First-principles data

DFT-r2SCAN run on CaRuZn (C2/m), Sr substituting for Ca, 1 in 12 finished: density of states within about 0.4 eV of the Fermi level = 0.579 states/eV per atom